amorphous Si$_3$N$_4$ with surface densities of 4.3 NH$_2$ and 4.3 NH per nm², reaction N-[C2H6ClSi]* + Hf(NMe2)4 → N-Hf(NMe2)3* + [C2H6ClSi]NMe2 (Hf(NMe2)4 = tetrakis(dimethylamido)hafnium) at a full inhibitor layer of dichlorodimethylsilane (bound by SiMe2Cl2 + H* → SiC2H6Cl* + HCl; 2.6 per nm²), less one molecule per cell,, supercell area 1.16 nm², p$_{gas}$ = 10 Pa
functional: transition-state theory on ωB97M-V//r2SCAN+rVV10
remark: not checked against measurements; a higher saddle may lie on the way; an unconfirmed saddle; its edge-sharing tetrahedra may be unusually reactive; one patch of a glass that a learned potential made; the slab has a lower form; with estimated vibrations
log10 of the rate constant from the adsorbed state in s⁻¹ at 250 °C: -18.0

the reaction Ni(CH3C(O)CC(CH3)O)(acac)* → Ni(acac)* + CH3C(O)CC(CH3)O* on Al/Ni-terminated NiAl(110), acac: acetylacetonate
functional: RPBE//rev-vdW-DF2
remark: this method puts whole depositions too far uphill
reaction energy for separately adsorbed reactants and products: -0.42 eV

gas-phase reaction Si(OH)(OMe)3 → Si(OMe)3 + OH
functional: ωB97M-V//PBE0-D3(BJ)
remark: not checked against measurements
bond-breaking enthalpy at 298 K: 579.5 kJ/mol
Δ$_r$G (298 K, 1 bar): 532 kJ/mol
Δ$_r$G (500 K, 1 bar): 500 kJ/mol
Δ$_r$G (700 K, 1 bar): 469 kJ/mol

single water molecule introduced into a-InGaZnO$_4$ (remaining whole or reacting to form two -OH groups), at a site beside a void where it rests at charge 0 as two hydroxyls, with O bonded to Zn at 2.09 Å, In at 2.16 Å, In at 2.56 Å, and O bonded to In at 2.16 Å, In at 2.18 Å
functional: hybrid DFT (HSE06)
remark: a learned potential made the glass; not checked against measurements, and a related check on crystals missed; one site in one model
energy change on splitting the molecule into two hydroxyl groups: -0.20 eV

Nb$_4$CoSi (P4/mcc, no. 124), relaxed using the r2SCAN functional
functional: LAK + Boltzmann transport with a constant mean free path
remark: the same calculation in r2SCAN missed its lab check
apparent Hall density at T = 295 K based on the magnitude of the average R$_H$: 3.41 ×10²² cm⁻³
Hall mobility per nanometre of carrier mean free path (T = 295 K): 1.06 cm² V⁻¹ s⁻¹

lanthanum hexaboride (LaB$_6$) (Pm$\bar{3}$m, no. 221), relaxed using the r2SCAN functional
functional: LAK + Boltzmann transport with a constant mean free path
remark: the same calculation in r2SCAN missed its lab check
295 K ordinary Hall coeff. (low field, − for electrons, + for holes): -1.85 ×10⁻¹⁰ m³/C

amorphous Ga-Zn oxide (Ga:Zn = 1:5), O atom (neighbours Ga at 1.83 Å (which has 3 O), Zn at 1.99 Å (4 O), Zn at 2.17 Å (5 O), Zn at 2.29 Å (5 O); 2.86 Å from the defect) at an O vacancy (charge +1; the missing O was bonded to 1 Ga and 3 Zn; nearest metals Ga at 1.5 Å, Zn at 1.9 Å, Zn at 2.2 Å, Zn at 2.3 Å and Zn at 3.4 Å)
functional: DFT (r2SCAN)
remark: not checked against measurements; a learned potential made the glass; this form is never the stable one in HSE06
isotropic component of the ¹⁷O hyperfine tensor: -35.1 MHz
principal ¹⁷O HFCC (smallest in magnitude): -21.2 MHz
principal ¹⁷O HFCC (middle in magnitude): -21.3 MHz
principal value of A(¹⁷O) with the largest magnitude: -63.0 MHz

clean Si(001) 2×1, reaction SiH2Cl2(g) → SiHCl2* + H* (dissociative adsorption) at the two atoms of one dimer (bare Si and bare Si), slab model with a 2.36 nm² lateral cell
functional: transition-state theory on rev-vdW-DF2//r2SCAN+rVV10
remark: r2SCAN+rVV10 missed its lab check on barriers
log10(k/s⁻¹) from the adsorbed state at 800 °C: 11.2
log10(k/s⁻¹) from the adsorbed state at 1000 °C: 11.3

amorphous CaMgSi2O6, reaction Mg-O + H2O → Mg-OH + H-O of one molecule with one Mg-O bond, at one 1.91 Å bond picked as typical, with the attacked Mg bonded to 4 O, and the leaving O to 1 Si, 1 Mg and 1 Ca at angles of 98° and 142° to the bond
functional: PBE0-D3(BJ) on r2SCAN+rVV10 geometries
remark: not checked against measurements; a learned potential made the glass; other bonds change too; the search is unsure in glasses with a metal
reactant complex energy with respect to the isolated molecule and the empty glass: -0.01 eV

subsurface interstitial H under the Ni-terminated δ-Ni2Si(100) surface, axes b < a < c, 1.9 H atoms/nm², most stable site 2.15 to 4.3 Å deep
functional: rev-vdW-DF2
remark: this method missed its lab check on pure metals; the clean slab may be magnetic
reaction energy ΔE for 1/2 H$_2$(g) → absorbed H (ΔE < 0 exothermic): 0.85 eV

AlCl3/Rh(111)
functional: optB88-vdW//rev-vdW-DF2
remark: the same calculation in rev-vdW-DF2 missed its lab check on binding energies; some starts fell apart, so it may be short-lived
harmonic ΔG$_{ads}$ at 200 °C, 10 Pa: -0.89 eV
harmonic ΔG$_{ads}$ at 300 °C, 10 Pa: -0.64 eV
harmonic ΔG$_{ads}$ at 400 °C, 10 Pa: -0.40 eV

gaseous WO2(OH)2, name: dihydroxodioxotungsten
functional: binary-encounter-Bethe (BEB) theory on Hartree-Fock orbitals with an ωB97M-V threshold
remark: not checked against measurements; Hartree-Fock's electronic state may differ from DFT's
total EI cross section (12 eV): 0.0461 Å²
total EI cross section (15 eV): 0.375 Å²
total EI cross section (20 eV): 1.96 Å²
total EI cross section (30 eV): 4.97 Å²
total EI cross section (50 eV): 7.96 Å²
total EI cross section (70 eV): 9.09 Å²

CH$_3$CCH on the (321) surface of molybdenum
functional: detailed balance with unit sticking on RPBE//rev-vdW-DF2
remark: the same calculation in rev-vdW-DF2 missed its lab check on binding energies
log10 of the desorption rate constant in s⁻¹ at 200 °C: -12.2
log10 of the desorption rate constant in s⁻¹ at 300 °C: -7.1
log10 of the desorption rate constant in s⁻¹ at 400 °C: -3.5

fcc Cu(111) / L12 Al3Sc(111) junction, stacking from bottom to top, 16:3 coincidence cell, strain ≤ 0.5%, close-packed rows rotated by 30° from one crystal to the next
functional: DFT (PBEsol)
remark: the same calculation in r2SCAN missed its lab check; an idealized interface
work of adhesion between bottom Cu and top Al$_3$Sc: 2.73 J/m²

gaseous Li(O2CH)⁺, doublet, rearranged, cation of: (formato)lithium
functional: ωB97X-D3(BJ)
minimum interatomic separation between Li and O: 1.781 Å

low-cristobalite SiO$_2$(101) with surface Si–CH$_3$ species at an areal density of 4.9 nm⁻², N atom (in C2H6N; bonded to 2 C, and to Si of the surface) of reacted Sn(NMe2)4 (split into C7H21N3Sn (with CH3 from the slab, with no bond to the surface) and C2H6N (on Si)), adsorbed at a surface density of 0.61 × 10¹⁴ per cm²
functional: r2SCAN ΔSCF on r2SCAN+rVV10 geometries
remark: its lab check passed, but had no case like this; other products may be lower
N 1s binding energy (referenced to the vacuum level of the adsorbate-free surface, calibrated to one measured line): 403.13 eV

nickel (100) surface, bare before adsorption, with 12.5 × 10¹⁴ H atoms/cm² adsorbed, removal of one surface atom as Ni(g), periodic surface cell, 0.96 nm² in area
functional: RPBE//r2SCAN+rVV10
remark: not checked against measurements; an upper bound; its electronic state is in doubt
minimum removal energy over the sites sampled, any ligands coming from the surface: 4.68 eV

dissociative electron attachment to gas-phase RuI$_2$(CO) yielding RuI(CO)⁻ + I
functional: B2GP-PLYP-D3(BJ)//ωB97X-D3(BJ)
remark: not checked against measurements
thermochemical onset at 0 K: -0.31 eV

W adatom on free-standing 1L 1H-MoSe$_2$ with a V_Mo + 3V_Se defect complex of adjacent sites, cut from the upper face
functional: HSE06+rVV10 on r2SCAN+rVV10 geometries
remark: the same calculation in r2SCAN+rVV10 missed its lab check
E$_{ads}$ at the most favorable site, referenced to the isolated atom, positive for binding: 8.21 eV
E$_{TS}$ (through-sheet penetration, free atom = 0): -6.34 eV
most favorable site energy, adatom on the perfect sheet as reference: -6.65 eV
relative energy of the pass-through transition state (zero: adatom on pristine sheet): -4.78 eV

amorphous InGaZnO_x (In/Ga/Zn molar ratio 1/3/2), O atom (neighbours Ga at 1.84 Å (which has 5 O), Ga at 1.85 Å (4 O), In at 2.21 Å (5 O)), defect-free cell from quench 2, reconstructed into a lower-energy geometry, 1 eV spectral smearing, energy scale anchored to the experimental peak of ZnO
functional: r2SCAN with half a core hole
remark: such values missed their lab check; a learned potential made the glass
O K-edge absorption onset at a cross section of 0.25 Mb: 532.23 eV
center of gravity of the O K-edge absorption from 528 to 548 eV: 539.23 eV
location of the 1st of 4 maxima in the O K-edge absorption cross-section: 535.4 eV
energy position of oxygen K-edge XANES peak 2 of 4: 537.8 eV
O K-edge XANES peak position (peak 3 of 4): 541.0 eV
O K-edge XAS peak position (4th of 4 peaks): 546.1 eV

RuI$_3$ adsorbed on CsCl-type RuSi(110) with Ru/Si termination
functional: optB88-vdW//rev-vdW-DF2
remark: the same calculation in rev-vdW-DF2 missed its lab check
binding energy to the surface (negative if bound): -5.23 eV
formation energy with Ru(s), HI(g) and H$_2$(g) as reference states: -3.82 eV

Sc–Zr pair (neutral atoms, isolated), b = 0 trajectory on the lowest electronic state found, as a function of relative translational energy
functional: scalar-relativistic CCSD(T)
remark: not checked against measurements
closest-approach distance at 1000 eV: 0.569 Å

gas-phase dissociative ionization e⁻ + AlH2Et → AlH2⁺ + C2H5 + 2 e⁻
functional: CCSD(T)//ωB97X-D3(BJ)
remark: not checked against measurements
thermochemical onset at 0 K: 10.35 eV

the gas-phase ligand exchange Ni(CH2CHCH2)Cp + Al(CH3)3 → Ni(CH3)Cp + Al(CH2CHCH2)(CH3)2
functional: ωB97X-D3(BJ)
change in entropy from reactants to products at 298 K and 1 bar: 40.1 J/(mol K)
reaction zero-point energy change ΔE$_{ZPE}$: -2.3 kJ/mol

dissociative electron attachment to gas-phase POBr$_2$ yielding POBr⁻ + Br
functional: B2GP-PLYP-D3(BJ)//ωB97X-D3(BJ)
remark: not checked against measurements
thermochemical onset at 0 K: -0.46 eV

clean TiN (100) facet, reaction [C4H9O3P]H* + MoCl5 → [C4H9O3P]MoCl4* + HCl at a full inhibitor layer of butylphosphonic acid (bound by BuPO3H2 → PC4H10O3* + ½ H2; 5.6 per nm²), less one molecule per cell,, supercell area 1.78 nm², p$_{gas}$ = 10 Pa
functional: transition-state theory on optB88-vdW//r2SCAN+rVV10
remark: not checked against measurements; an unconfirmed saddle; each molecule is taken to wait as the bound ion; other bonds change too; the adsorbed precursor is ionized, so this holds only at about one per cell; the separated products may be too high; with estimated vibrations
lg(r$_{net}$ / s⁻¹) per site, competing pathways excluded, T = 250 °C: -0.7
lg(r$_{net}$ / s⁻¹) per site, competing pathways excluded, T = 400 °C: 0.0
lg(r$_{net}$ / s⁻¹) per site, competing pathways excluded, T = 550 °C: -0.4

In$_2$O$_3$ with an amorphous structure, O atom (bonded to 4 In; 3.12 Å from the defect) at interstitial H (charge -1; as H on metal; nearest metals In at 1.8 Å, In at 2.0 Å, In at 2.5 Å, In at 3.3 Å and In at 3.7 Å)
functional: LAK on r2SCAN geometries
remark: such values missed their lab check; a learned potential made the glass; usually not the lowest form at this charge
nuclear quadrupole coupling constant C_Q of ¹⁷O: 2.22 MHz

rutile magnesium difluoride (P4$_2$/mnm, no. 136), interstitial Al atom
functional: DFT (r2SCAN)
QTAIM charge of the Al atom with the defect in the +3 charge state: 2.64 e
QTAIM charge of the Al atom with the defect in the +1 charge state: 1.28 e

amorphous In-Ga-Zn oxide (In:Ga:Zn = 3:1:1), O atom (bonded to 2 In and 1 Ga; 3.20 Å from the defect) at interstitial H (charge -1; as H on metal; nearest metals In at 1.8 Å, Ga at 1.9 Å, In at 2.8 Å, In at 3.0 Å and In at 3.2 Å)
functional: DFT (r2SCAN)
remark: such values missed their lab check; a learned potential made the glass; usually not the lowest form at this charge
nuclear quadrupole coupling constant C_Q of ¹⁷O: 4.05 MHz
EFG asymmetry parameter η: 0.51

Ta-terminated rock-salt TaN(111) barrier layer of 3 atomic planes between bcc W(110) leads, bottom/middle/top, surface cell ratio 6:5:6, ε$_{max}$ = 1.3%, in-plane rotation of close-packed rows between adjacent crystals 19° (lower interface), 19° (upper interface)
functional: PBEsol + Landauer transport
remark: the same calculation in r2SCAN missed its lab check on sharp joins of pure metals; an idealized interface
AR: 2.24 fΩ m²
electron reflection coefficient R (mean): 67.0 %
Landauer conductance per unit area: 0.2996 ×10¹⁵ S/m²

polar orthorhombic (Pca21) ZrO2 with Te on 3.12% of the cation sites, stress-free, one quasi-random Zr31TeO64 cell
functional: DFT (LDA)
remark: not checked against measurements
mean high-frequency relative permittivity: 5.59

a-Al$_2$O$_3$ slab with 7.2 surface OH per nm², CF3COOH adsorbed, 1.11 nm² of surface per supercell
functional: transition-state theory on optB88-vdW//r2SCAN+rVV10
remark: not checked against measurements; one patch of a glass that a learned potential made; the slab has a lower form
Arrhenius E$_{des}$ for intact molecular desorption at 250 °C: 1.36 eV
lg(k$_{des}$/s⁻¹), molecular desorption, T = 150 °C: 2.1
lg(k$_{des}$/s⁻¹), molecular desorption, T = 250 °C: 5.2
lg(k$_{des}$/s⁻¹), molecular desorption, T = 350 °C: 7.3
lg(k$_{des}$/s⁻¹), molecular desorption, T = 450 °C: 8.8